DFT results

Calculations on In3PtRh2 in P-3m1 with r²SCAN yield a L* of 71, an a* of 6, a b* coordinate in CIELAB colour space of 4 and a metric chroma C*ab of 7.

With r²SCAN+SOC, we obtain for TaInPb2O6 in C2/m a spin splitting of the valence band of 0.00 meV, a spin-splitting parameter α of the valence band of 0.00 eV Å, an energy separation of the spin-split conduction bands of 0.00 meV and a CB spin-splitting coefficient α of 0.00 eV Å.